Crystal; Symmetry; Case; Functional; Remark; E_surf [J/m²]
HfSnO4; Cmmm; (100) surface, 6.7 Å film; SevenNet-l3i5 (machine-learned potential); -; 0.75
intermetallic Pt₂Ga₃(0001) surface; P-3m1; 20.9 Å film; GGA-PBEsol; -; 1.21
rock-salt AgCl; Fm-3m; (001) surface, 11.2 Å film; r²SCAN; doubtful: it includes the strain energy of another functional's geometry; 0.24
TaPtSi2; Pmn21; (100) surface, 5.2 Å film; GGA-PBEsol; -; 1.99
Y2ScInN4; R-3m; (11-20) surface, 8.3 Å film; LDA; -; 2.43
rock-salt SnTe; Fm-3m; (001) surface, 15.7 Å film; PET-OMat-S (machine-learned potential); -; 0.15
α-CTa₂(10-10) surface; P-3m1; 16.1 Å film; GGA-PBEsol; -; 3.98
HfCoNiSi₂ (hafnium cobalt nickel silicide); I-4m2; (100) facet, 3.7 Å film; r²SCAN; -; 2.31